Simulation summary

1. CdGa2O4 [Fd-3m], lattice fixed to that of ZnGa2O4: PBEsol (remark: without LO-TO splitting) highest optical phonon frequency at Γ 791 cm⁻¹
2. Heusler Fe2MnSi, (110) plane strained biaxially by +1.6%, remaining dimensions unchanged: PET-OMat-S (machine-learned potential) (remark: without LO-TO splitting) highest optical phonon frequency at Γ 327 cm⁻¹